Computed values

Within optB88-vdW//rev-vdW-DF2, the decomposition CH3CHCH2* → CH2CHCH2* + H* over Ni-terminated δ-Ni2Si(100), indexed with b < a < c (remark: the same calculation in rev-vdW-DF2 missed its lab check) is found to have an E_TS − E_IS, with the adsorbed reactant as initial state of 0.78 eV and an apparent activation barrier, referenced to the gas-phase reactant of -0.59 eV.

B on Si's site next to Zn on Si's site in diamond cubic Si [Fd-3m] (net spin 0 μB at charge -1 and 1 μB at charge -2) was studied in DFT (r2SCAN) (remark: the pair isn't bound at some charges; the carrier changes its orbital on the way; such barriers missed their lab check, and real ones can be far lower), where its classical barrier for electron capture at charge state -1 (configuration-coordinate diagram) equals 0.00 eV, its nonradiative electron capture barrier in the Marcus approximation, charge state -1 before capture equals 0.00 eV and its Marcus hole-capture barrier, q = -2 equals 0.18 eV.

Within transition-state theory on ωB97M-V//PBE0-D3(BJ), the gas-phase reaction GaH2(NH2) → GaH + NH3 (remark: not checked against measurements) is found to have a log10 of the high-pressure-limit rate constant in s⁻¹ at 200 °C of -15.7, a log10 of the high-pressure-limit rate constant in s⁻¹ at 300 °C of -10.5 and a log10 of the high-pressure-limit rate constant in s⁻¹ at 400 °C of -6.9.

Within DFT (r2SCAN), an O atom (bonded to 4 In; 3.49 Å from the defect) (the higher in shift of 2 such) at interstitial H (charge +1; as a hydroxyl; nearest metals In at 2.4 Å, In at 2.4 Å, In at 2.8 Å, In at 2.9 Å and In at 3.3 Å) in In2O3 in the amorphous phase (remark: not checked against measurements; a learned potential made the glass; without the cell's charged background, about 0.2 eV higher per unit of positive charge; with the core hole its sign may differ) is found to have an O 1s binding energy shift without final-state effects, relative to the O average in the defect-free film of -0.07 eV and an initial-state oxygen 1s core-electron binding energy minus that of the same atom without the defect of 0.00 eV.

The reaction BH3(g) → BH2* + H* (dissociative adsorption; BH2 goes to the As atom and H to the Si atom) at the two atoms of one dimer (bare Si and bare As) on adsorbate-free Si(001)-(2×1) (2.36 nm² cell) was studied in rev-vdW-DF2//r2SCAN+rVV10 (remark: r2SCAN+rVV10 missed its lab check on barriers; a barrierless path may exist; a higher saddle may lie on the way; the adsorbed state is at another site; the saddle may be that of another motion), where its activation energy with respect to the adsorbed reactant equals 1.05 eV.

the coincidence interface of Si-terminated CoSi2(111) with N-terminated wurtzite AlN(000-1) (matched at 9:13 surface cells, rotated by 13.9°, AlN strained by 0.7% and 0.7%) was studied in DFT (PBEsol) (remark: the same calculation in r2SCAN missed its lab check; an idealized interface; depends a little on the partner's thickness), where its adhesion energy equals 3.56 J/m^2.

Within harmonic transition-state theory on optB88-vdW//rev-vdW-DF2, the formation of NH* and adsorbed atomic carbon from CNH* on silicon-terminated PtSi(011) in the b < a < c cell setting (remark: the same calculation in rev-vdW-DF2 missed its lab check on barriers; the surface itself rearranges) is found to have a log10 of the forward rate coefficient in s⁻¹ at 200 °C of -11.5, a log10 of the forward rate coefficient in s⁻¹ at 300 °C of -7.5, a log10 of the forward rate coefficient in s⁻¹ at 400 °C of -4.7 and a base-10 logarithm of the per-site reverse rate constant in s⁻¹ at 300 °C and unit coverages of 2.0.

Within PBE0-D3(BJ)/SMD//B3LYP-D4, the aqueous cleavage of the Si-O bond of Si(OSiH3)F2-OSiH3 (a cluster model of SiO2) by HF2⁻ with NH4⁺ (3 further explicit waters, etchant at 1 mol/L, its parts already together, an alternative to the lowest path found, associative path) (remark: this method missed its lab check) is found to have a free energy of activation ΔG_act (25 °C, max. rise from reactants or any prior minimum) of 43.0 kJ/mol.

Within LAK on r2SCAN geometries, an O atom (bonded to 3 Ga; 2.59 Å from the defect) at an O vacancy (charge +2; the missing O was bonded to 3 Ga; nearest metals Ga at 2.2 Å, Ga at 2.2 Å, Ga at 2.8 Å, Ga at 3.3 Å and Zn at 3.4 Å) in Ga-Zn-O in the amorphous phase (Ga:Zn at. ratio 2:1) (remark: such values missed their lab check; a learned potential made the glass; includes a lasting rearrangement of the glass) is found to have a NQCC C_Q for ¹⁷O of 6.15 MHz.

Within PW6B95-D3(BJ)//ωB97X-D3(BJ), H + AlH(CH3)2 → H2 + AlH(CH2)(CH3) (abstraction, gas phase) (remark: the same calculation in ωB97M-V missed its lab check on activation energies) is found to have a ΔH‡(298 K) relative to separated reactants on the doublet surface of 20.1 kJ/mol.

The reaction Hf-O + HBr → Hf-Br + H-O of one molecule with one Hf-O bond in HfO2 glass (at one 2.26 Å bond picked as typical, with the attacked Hf bonded to 7 O, and the leaving O to 4 Hf at angles of 103°, 114° and 137° to the bond) was studied in rev-vdW-DF2 on r2SCAN+rVV10 geometries (remark: the same calculation in r2SCAN+rVV10 missed its lab check on reaction energies; a learned potential made the glass; other bonds change too; the search is unsure in glasses with a metal; the molecule falls apart with no barrier; includes a lasting rearrangement of the glass), where its ΔE_rxn (vs. free molecule + empty glass, negative = favourable) equals 2.64 eV.

Within harmonic transition-state theory on r2SCAN+rVV10//rev-vdW-DF2, the reaction CH2CCH* → CHCCH* + H* on Al-terminated RuAl(100) (remark: the same calculation in rev-vdW-DF2 missed its lab check on barriers) is found to have a log10 of the forward rate coefficient in s⁻¹ at 200 °C of -1.1, a log10 of the forward rate coefficient in s⁻¹ at 300 °C of 1.4, a log10 of the forward rate coefficient in s⁻¹ at 400 °C of 3.2 and a base-10 logarithm of the per-site reverse rate constant in s⁻¹ at 300 °C and unit coverages of 6.8.

Within DD-RSH-CAM, the Br(N) defect in alpha-Si3N4 (on the 6c site with 3 Si neighbours at a mean 1.73 Å) (remark: a charge may not be stable) is found to have an E(0/-1) - E_VBM of 4.42 eV, an E_CBM - E(0/-1) of 2.83 eV, an E(-1/-2) - E_VBM of 4.52 eV and an E_CBM - E(-1/-2) of 2.73 eV.

A Ga atom (neighbours O at 1.85, 1.89, 1.91 and 2.03 Å; H at 1.69 Å; nearest metal In at 2.95 Å; 1.69 Å from the defect) at an O vacancy holding one H (charge -1; as H on metal; the missing O was bonded to 3 In and 1 Ga; nearest metals Ga at 2.0 Å, In at 2.2 Å, In at 2.3 Å, In at 2.7 Å and In at 3.0 Å) in low-density a-InGaZnO4 (ρ = 5.53 g/cm³) was studied in DFT (r2SCAN) (remark: not checked against measurements; a learned potential made the glass; metals trap two of the electrons, and in HSE06 such forms are almost never as stable as charge +1; without the cell's charged background, about 0.2 eV higher per unit of positive charge; with the core hole its sign may differ), where its Ga 1s binding energy shift without final-state effects, relative to the Ga average in the defect-free film equals -0.10 eV and its initial-state gallium 1s core-electron binding energy minus that of the same atom without the defect equals 0.26 eV.

Within ωB97M-V//ωB97X-D3(BJ), gaseous MoO(OMe) (name: methoxooxomolybdenum) is found to have a ground-state 2S + 1 value of 4.

The P(Be) defect in wurtzite BeO (charge +3, no free-carrier scattering, 1e20 defects/cm³, 300 K, relaxation-time approximation) was studied in PBEsol (partly with r2SCAN force constants) + T-matrix and Boltzmann transport (remark: the same calculation in r2SCAN missed its lab check on dopants that give free carriers; the defect's scattering is probably a little low; from a small supercell, whose images affect the defect strongly; the force constants are rough), where its phonon frequency at 50% cumulative lattice thermal conductivity equals 5.4 THz and its phonon mean-free-path threshold below which 50% of heat conduction occurs equals 120 nm.

Hf0.5Zr0.5O2:Sc (6.25 cat%) in the monoclinic P21/c phase with compensating V_O on 1.56% of sites (clamped to the polar phase's (111) plane at +1% biaxial strain, in its own lowest orientation, one quasi-random Hf15Zr15Sc2O63 cell) was studied in DFT (PBEsol) (remark: not checked against measurements), where its shortest axis of the pseudocubic unit cell equals 4.925 Å, its intermediate axis length of the pseudocubic unit cell equals 5.082 Å and its longest pseudocubic lattice parameter equals 5.286 Å.

The Cr(La) defect in hexagonal La2O3 [No. 164] was studied in DFT (r2SCAN), where its minimum Cr–O interatomic distance in charge state 0 equals 1.87 Å, its magnitude of the Cr displacement from its lattice site for defect charge 0 equals 0.70 Å, its minimum Cr–O interatomic distance in charge state -1 equals 1.98 Å, its magnitude of the Cr displacement from its lattice site for defect charge -1 equals 0.95 Å, its minimum Cr–O interatomic distance in charge state -2 equals 2.12 Å and its magnitude of the Cr displacement from its lattice site for defect charge -2 equals 0.65 Å.

The etch step *NH + HCl(g) → Cl (on 1 Ga) + *NH-H (HCl splitting its H-Cl bond) on GaN(10-10), with one NH2 on each top Ga and one H on each top N (0.99 nm² cell) was studied in r2SCAN+rVV10 (remark: the saddle covers only a later part of the step; so low a frequency is only rough), where its lower limit for the imaginary reaction-coordinate frequency of the activated complex equals 42 1/cm.

the removal of one fluorine atom from an isolated ZrF2Cl molecule to leave ZrFCl was studied in B2GP-PLYP-D3(BJ)//ωB97X-D3(BJ) (remark: not checked against measurements), where its bond dissociation energy at 0 K equals 6.90 eV.

A freestanding 1.13-nm-thick (110)-oriented thin film of tetragonal Mo1 Si2 [No. 139] (5 atomic layers, with 5.6 N atoms/nm² adsorbed in an ordered layer on the top face, 300 K, current along [1-10]) was studied in DFT (r2SCAN) (remark: not checked against measurements), where its ballistic electrical conductance per unit transverse length equals 3.40 G₀/nm, its ballistic conductance per unit area equals 0.232 ×10¹⁵ S/m², its area-normalized ballistic conductance relative to bulk equals 2.07, its σ/σ_bulk (same constant τ) equals 0.935 and its ballistic conductance relative to the clean film along the same crystal direction equals 0.608.

Ca-V codoped zincblende AlN with 25% and 12.5% of the cations replaced, respectively (stress-free, one quasi-random Al30Ca12V6N48 cell) was studied in DFT (LDA) (remark: the same calculation in HSE06 missed its lab check), where its calculated E_gap (counting any defect levels) equals 0.65 eV.

The Pd(Ru) defect in hexagonal Ru [No. 194] was studied in DFT (r2SCAN), where its Ω_rel (supercell size: 216 sites) equals 1.2 Å3, its shortest defect–Ru distance equals 2.67 Å and its QTAIM charge of the Pd defect atom equals -0.28 e.

Within ωB97X-D3(BJ), the gas-phase ligand exchange Ni(CH2CHCH2)Cp + SiH3N(CH3)2 → Ni(N(CH3)2)Cp + SiH3CH2CHCH2 is found to have a r(Ni–N) for the bond formed in the first product of 1.79 Å, a MBO of the newly formed Ni–N bond in product 1 of 1.02, a q_Hirshfeld(Ni) in product 1 of 0.25 e, a Si-C distance (new bond, second product) of 1.88 Å, a Mayer bond index for the Si-C bond formed in the second product of 1.03 and a Hirshfeld (stockholder) charge on the second product's Si atom of 0.31 e.

AlMe3 adsorbed on bare InP(110) (coverage 0.68 per nm², intact) was studied in HSE06-D3//r2SCAN+rVV10 (remark: the same calculation in r2SCAN+rVV10 missed its lab check; counts from the monomer, though the vapour can be largely dimers), where its adsorption energy, defined as E(adsorbate/surface) − E(surface) − E(free adsorbate) equals -1.58 eV.

Si:Sb (Fd-3m, [Sb] = 3.9×10²⁰ cm⁻³, 0.781% of Si sites) (periodic array of neutral dopants, at the undoped r2SCAN lattice, no spin-orbit coupling) was studied in LAK on r2SCAN geometries (remark: not checked against measurements), where its ε_F − ε_c for rigid undoped-host bands at matched electron concentration equals 0.158 eV and its g(E_F) of the undoped host in the rigid-band model at equal electron concentration equals 4.2e+21 per eV per cm³.

the Mg + Rh system (two neutral atoms in free space) (lowest electronic state found, spin-unrestricted) was studied in scalar-relativistic r2SCAN, where its net unpaired electron count at an internuclear distance of 0.2 Å equals 3, its net unpaired electron count at an internuclear distance of 0.25 Å equals 3, its net unpaired electron count at an internuclear distance of 0.3 Å equals 3, its net unpaired electron count at an internuclear distance of 0.35 Å equals 3, its net unpaired electron count at an internuclear distance of 0.4 Å equals 1 and its net unpaired electron count at an internuclear distance of 0.45 Å equals 1.

the reaction IrF* → Ir* + F* on Ir(111) was studied in RPBE//rev-vdW-DF2 (remark: this method puts whole depositions too far uphill), where its energy change of the surface reaction, each species adsorbed on its own equals 1.51 eV.

1T-PtSe2 monolayer, free-standing, with one top-side Se point vacancy and one In atom (where it lands from above, in a periodic sheet of 47 atoms) was studied in HSE06+rVV10 on r2SCAN+rVV10 geometries, where its HOMO level, with the atom-side vacuum level as zero equals -5.55 eV and its LUMO level, with the atom-side vacuum level as zero equals -4.64 eV.

Within transition-state theory on optB88-vdW//r2SCAN+rVV10, methoxo(methyl)bis(methylcyclopentadienyl)hafnium adsorbed on a full inhibitor layer of pyridine (bound by pyridine → C5H4N* + ½ H2; 4.7 per nm²) on pristine W(110) (1.48 nm² cell) (remark: not checked against measurements; with estimated vibrations) is found to have a log10 k_des (k_des in s⁻¹) for desorption of the intact molecule at 150 °C of 9.6, a log10 k_des (k_des in s⁻¹) for desorption of the intact molecule at 250 °C of 11.4 and a log10 k_des (k_des in s⁻¹) for desorption of the intact molecule at 350 °C of 12.5.

SiBrCH3 surface species on a NbSi2(10-12) slab with silicon termination was studied in rev-vdW-DF2, where its nearest-neighbor distance from adsorbate Si to surface Si equals 2.33 Å, its minimum adsorbate–surface Si–Nb distance equals 3.18 Å, its minimum adsorbate–surface Br–Nb distance equals 3.19 Å, its internal C-H bond length of the adsorbate equals 1.10 Å, its internal C-Si bond length of the adsorbate equals 1.88 Å and its internal Si-Br bond length of the adsorbate equals 2.34 Å.

The reaction Cl* + H* → HCl(g) (recombinative desorption) at neighbouring atoms of two dimers in one row (Si-Cl and Si-H) on otherwise clean Si(001)-2×1 in which the first atom's dimer partner is one P atom (2.36 nm² cell) was studied in r2SCAN+rVV10, where its ZPE correction to the reaction energy, with separated products as the final state equals -0.08 eV.